Simulation summary

compound; symmetry; case; method; remark; volume [Å³/atom]
tetragonal NbCo₄Ti₅; P4/mmm, No. 123; -; r²SCAN; -; 14
orthorhombic AlSeCl; Pmmn, No. 59; 1 GPa; PET-MAD-S 1.6+D3(BJ) (machine-learned potential); -; 21
MnAu9Cu2; P4/mmm; at 5 GPa; r²SCAN; -; 16
monoclinic Na₃Mn₂BiO₆; C2, No. 5; under biaxial strain of +1.5% in the (001) plane; PBEsol; -; 12
trigonal Cd₃Zn₃Se₅Te; P3m1, No. 156; under biaxial strain of +0.8% in the (0001) plane; HSE06; -; 27
hexagonal RbBeAs; P6₃/mmc, No. 194; -; r2SCAN+D4; -; 24
RbScI4O12; C2; -; MACE-MPA-0 (machine-learned potential); -; 19
monoclinic Cs₂InSb; P2₁/m, No. 11; -; PET-OMAD-S (machine-learned potential); -; 47
rhombohedral MgY₂Ni₉; R3m, No. 160; under biaxial strain of -0.75% in the (101̄0) plane; r²SCAN; doubtful; 13
SmMn2Ge2; I4/mmm; -; PBEsol; -; 17
orthorhombic Ir₃Fe₃Cu₂; Cmmm, No. 65; under biaxial strain of -2.4% in the (001) plane; PET-OMat-S (machine-learned potential); -; 13
tetragonal TiTaNiCu₂; P4/nmm, No. 129; under biaxial strain of -1.2% in the (110) plane; PET-OMat-S (machine-learned potential); -; 14
Hg6TeS5; P31m; -; PET-OMat-S+D3(BJ) (machine-learned potential); -; 27
CeFeO3; R-3c; -; PBEsol; doubtful; 11
orthorhombic Ti₅TaRu₆; Cmmm, No. 65; -; r²SCAN; -; 15
BaSn2O3; C2/c; at 2 GPa; PBEsol; -; 20